K6Po2O (space group No. 164)
functional: r2SCAN+rVV10
electron effective mass mn* (density of states): 0.25 m_0
Nc at 300 K: 3.2e+18 cm⁻³
spacing of the two lowest CBs: 2.16 eV
hole effective mass mh*: 3.3 m_0
effective hole mass for density of states calculations: 4.3 m_0
effective density of states for holes at T = 300 K: 2.2e+20 cm⁻³